When the (110) surface of ZnSnSb2 (I-42d) (6.7 Å film) is calculated with GGA-PBEsol, the nearest-neighbor distance averaged over all atoms is 2.674 angstrom, the z_max − z_min of the slab's atomic positions is 4.992 angstrom and the closest atom–atom distance is 2.619 angstrom.
We ran GGA-PBE on the (110) surface of zinc-blende CuCl (F-43m) (9.6 Å film) (remark: doubtful: the cells may differ in a second way, such as a distortion that only some of them made, so their differences needn't come from the stated change) and found that its nearest-neighbor distance averaged over all atoms is 2.283 angstrom, its z_max − z_min of the slab's atomic positions is 8.101 angstrom and its closest atom–atom distance is 2.245 angstrom.
We ran GGA-PBE on a (11-20)-oriented NbZrN₂ surface (#187) (4.6 Å thick layer) and found that its nearest-neighbor distance averaged over all atoms is 2.045 angstrom, its z_max − z_min of the slab's atomic positions is 3.008 angstrom and its closest atom–atom distance is 1.980 angstrom.
When the (001) surface of AlCu (Pmmn) (10.3 Å film) is calculated with GGA-PBE, the nearest-neighbor distance averaged over all atoms is 2.586 angstrom, the z_max − z_min of the slab's atomic positions is 8.980 angstrom and the closest atom–atom distance is 2.584 angstrom.
We ran PBE+D3(BJ) on a 2D sheet of AsSbSTe₂ (#160) (N = 3 layers) and found that its nearest-neighbor distance averaged over all atoms is 2.828 angstrom, its vertical distance between the top and bottom atoms is 25.64 angstrom and its average interlayer spacing is 9.520 angstrom.
When a 2D sheet of ordered Cd₀.₅Mg₀.₅Cl₂ is calculated with GGA-PBE, the nearest-neighbor distance averaged over all atoms is 2.565 angstrom, the vertical distance between the top and bottom atoms is 2.964 angstrom, the lattice parameter a is 3.773 angstrom, the cell parameter along the b axis is 13.14 angstrom and the average distance from Mg to its 6 nearest neighbors is 2.540 angstrom.
We ran GGA-PBE on a (101)-oriented Rh₂SrGe₂ surface (#139) (11.8 Å thick layer) and found that its nearest-neighbor distance averaged over all atoms is 2.586 angstrom, its z_max − z_min of the slab's atomic positions is 10.94 angstrom and its closest atom–atom distance is 2.352 angstrom.
When a (101)-oriented Ga₄Mo₂Sc surface (#139) (4.1 Å thick layer) is calculated with GGA-PBEsol, the nearest-neighbor distance averaged over all atoms is 2.576 angstrom, the z_max − z_min of the slab's atomic positions is 2.541 angstrom and the closest atom–atom distance is 2.247 angstrom.
When a (010)-oriented ordered Sr₀.₂₅Ca₀.₇₅O surface (#12) (8.6 Å thick layer) is calculated with GGA-PBEsol, the nearest-neighbor distance averaged over all atoms is 2.296 angstrom, the z_max − z_min of the slab's atomic positions is 6.984 angstrom and the closest atom–atom distance is 2.237 angstrom.
When a (100)-oriented BiSbSe₃ surface (#62) (5.8 Å thick layer) is calculated with GGA-PBE, the nearest-neighbor distance averaged over all atoms is 2.706 angstrom, the z_max − z_min of the slab's atomic positions is 5.430 angstrom and the closest atom–atom distance is 2.579 angstrom.
We ran GGA-PBEsol on a (001)-oriented bcc indium surface (5.6 Å thick layer) and found that its nearest-neighbor distance averaged over all atoms is 3.199 angstrom, its z_max − z_min of the slab's atomic positions is 3.635 angstrom and its closest atom–atom distance is 3.199 angstrom.
We ran rev-vdW-DF2 on a 2D sheet of MoBiN₃ (#99) (N = 2 layers) and found that its nearest-neighbor distance averaged over all atoms is 1.970 angstrom, its vertical distance between the top and bottom atoms is 8.564 angstrom and its average interlayer spacing is 4.970 angstrom.
When the (001) surface of IrSn4 (Ccce) (9.5 Å film) is calculated with GGA-PBEsol, the nearest-neighbor distance averaged over all atoms is 2.643 angstrom, the z_max − z_min of the slab's atomic positions is 8.338 angstrom and the closest atom–atom distance is 2.572 angstrom.
When the (110) surface of B2 FeRh (Pm-3m) (10.6 Å film) is calculated with GGA-PBE, the nearest-neighbor distance averaged over all atoms is 2.567 angstrom, the z_max − z_min of the slab's atomic positions is 8.601 angstrom and the closest atom–atom distance is 2.508 angstrom.
When a (110)-oriented alpha-BiLi surface (9.4 Å thick layer) is calculated with GGA-PBEsol, the nearest-neighbor distance averaged over all atoms is 3.023 angstrom, the z_max − z_min of the slab's atomic positions is 6.828 angstrom and the closest atom–atom distance is 2.998 angstrom.
We ran GGA-PBEsol on a (110)-oriented chalcopyrite cadmium germanium arsenide surface (#122) (6.3 Å thick layer) and found that its nearest-neighbor distance averaged over all atoms is 2.458 angstrom, its z_max − z_min of the slab's atomic positions is 5.021 angstrom and its closest atom–atom distance is 2.345 angstrom.